Computed values

monoclinic Ru2O5 [C2/m, No. 12] by DFT-HSE06 -> computed E_gap 0.00 eV
Sr2BN2Br [R-3m] by DFT-r2SCAN (remark: without LO-TO splitting) -> highest optical phonon frequency at Γ 1752 cm^-1